Simulation summary

DFT-HSE06 predicts that a regular Si–Si linkage near the (110) Si/SiO2 interface (model #2) (1.8 Å into the Si from interface 2, at a site bonded to 1 O + 3 Si, Fermi level at the VBM of Si) (remark: one site in one model; not checked against measurements) has a formation energy for charge 0 with the neutral as-built site as zero of 0.00 eV. DFT-r2SCAN gives a regular O atom (as a self-trapping site) near the interface of amorphous HfO2 on amorphous In3GaZn2O8 (5.3 Å into the amorphous HfO2 from interface 2, at a site bonded to 2 Hf, Fermi level at the VBM of amorphous In3GaZn2O8) (remark: one site in one model; the carrier is trapped on other atoms nearby; not checked against measurements) a formation energy for charge +1 with the neutral as-built site as zero of 0.04 eV.